DFT results

Ca1 Ni4 O6 (Cmcm); r²SCAN; net magnetic moment 0.0 μB/atom
S1 Sc2 Si1 (I41/amd); r²SCAN; net magnetic moment 0.0 μB/atom